## orthorhombic Hf₃SiO₈ (No. 71)
DFT-r2SCAN results
mean nearest-neighbour (NN) distance of hafnium for a coordination number of 6: 2.070 Å

## Zn2SSe (P-4m2), neutral Zn vacancy, 32-atom cell
revTPSS results
remark: doubtful: the moment doesn't fit the electron count, so bands are partly filled on this k-mesh
net spin magnetization integrated over the cell: 0.870 μB
highest spin magnetic moment among all atomic sites: 0.152 μB

## monoclinic ordered GaP₀.₈Sb₀.₂ (No. 8)
DFT-PBE results
unit cell dimension a: 6.916 Å
lattice parameter b: 3.995 Å
cell parameter along the c axis: 16.52 Å
ρ_calc: 4.368 g/cm^3
average nearest-neighbour interatomic distance: 2.407 Å
mean nearest-neighbour (NN) distance of antimony for a coordination number of 4: 2.596 Å

## hexagonal NbSiC₂ (No. 186)
DFT-PBEsol results
formation energy from the elements: 0.12 eV/atom